DFT results

trigonal CuO₆SbTe (space group P3̄1c, No. 163) / PBEsol+U / optical permittivity ε_opt 4.67 / ionic contribution to the dielectric constant 11.4 / optical refractive index 2.16 / linear birefringence 0.220 / reflectivity below the band gap 0.135 / optical polarizability 14.7 Å³ per formula unit
monoclinic BaO₈TiV₂ (space group C2/m, No. 12), mobile electrons / r²SCAN with spin–orbit coupling / thermoelectric power at 600 K and a carrier density of 1e+18 cm⁻³ -635 μV/K / thermoelectric power at 600 K and a carrier density of 1e+19 cm⁻³ -437 μV/K / thermoelectric power at 600 K and a carrier density of 1e+20 cm⁻³ -242 μV/K / thermoelectric power at 600 K and a carrier density of 1e+21 cm⁻³ -71 μV/K